Computed values

According to EAM (force field), Cu$_{2}$Co$_{5}$Ni intermetallic [P4/mmm] has a bulk modulus B of 161 GPa. According to DFT-PBEsol, MgCdGa2Al2O8 [Imm2] has an orientationally averaged effective hole mass (harmonic average) of 2.707 m₀. At the SevenNet-l3i5 (machine-learned potential) level, Mg$_{5}$Zn$_{2}$O$_{7}$ (magnesium zinc oxide) [Immm] (remark: without LO-TO splitting) shows a top zone-centre optical mode of 576 cm-1. At the rev-vdW-DF2 level, PtSSe [P3m1] (P3m1 order with 40% unlike pairs) (remark: doubtful: it relaxed to a cell whose proportions differ from the given one's by over 8%) shows an electronic DOS in a window of about ±0.4 eV centered on the Fermi energy of 0.168 states/eV per atom and an energy measured from that of the P3m1 ordering with an unlike-pair fraction of 60% of 2.462 meV per atom. At the SevenNet-l3i5 (machine-learned potential) level, HfTi3NbN5 [R3m] shows a mean atomic volume of 10 Å^3/atom. At the DFT (LDA) level, GeTa$_{2}$C$_{2}$Sn [P3m1] (+0.5% biaxial strain in the (0001) plane) shows a mean atomic volume of 16 Å^3/atom. At the MACE-MPA-0 (machine-learned potential) level, Sc3GaAlN5 [Cm] shows a bulk modulus B of 195 GPa. According to PBE+D3, Zn$_{2}$Ge$_{2}$AsP$_{3}$ [C2] (at 3 GPa) has an orientationally averaged effective hole mass (harmonic average) of 0.191 m₀. According to PBE0, TlInTi$_{2}$S$_{6}$ (thallium indium titanium sulfide) [Pmm2] (remark: doubtful: the step to a band edge, which was taken from another method's bands, may not hold here) has a computed band-gap energy of 1.5 eV. At the DFT-PBEsol level, ZrTiSi$_{2}$ (zirconium titanium silicide) [P2$_{1}$/m] shows a cell length a of 5.138 Å, a cell length b of 3.694 Å, a c of 6.732 Å, a mass density of 5.077 g/cm^3, an average nearest-neighbor distance of 2.528 Å and a β (conventional cell) of 91.26 degrees. At the DFT-PBEsol level, CdHgZn$_{2}$S$_{4}$ (cadmium mercury zinc sulfide) [P3m1] (P3m1 order with 30% unlike pairs) shows an electron effective mass m* of 0.10 m₀. According to PBE0, La$_{2}$NAs [P3m1] has a computed minimum direct energy gap of 2.587 eV. According to optB88-vdW, Hf$_{3}$TiN$_{4}$ (hafnium titanium nitride) [Pm$\bar{3}$m] (+3% biaxial strain in the (001) plane, other dimensions held) has an electronic DOS in a window of about ±0.2 eV centered on the Fermi energy of 0.424 states/eV per atom. According to DFT-PBEsol, InGaN$_{2}$ (indium gallium nitride) [P$\bar{4}$m2] (+1.5% uniaxial strain along [001]) (remark: doubtful: the gap is so narrow that the bands may be inverted) has an orientationally averaged effective hole mass (harmonic average) of 0.092 m₀. At the DFT-PBE level, RuMo$_{4}$ intermetallic [I4/mmm] (at 4.5 GPa) shows a mean atomic volume of 15 Å^3/atom. At the Buckingham (force field) level, brookite titanium dioxide (-3% uniaxial strain along [001]) shows a strain energy of 6.323 meV per atom and a uniaxial tensile stress (negative in compression) of -6.444 GPa.